formula & space group & case & theory & calculated smallest direct gap [eV] \\
\hline
ordered PtSe$_{1.5}$Te$_{0.5}$ & C2/m & atomically thin sheet, 1-layer-thick film & mTASK & 1.442 \\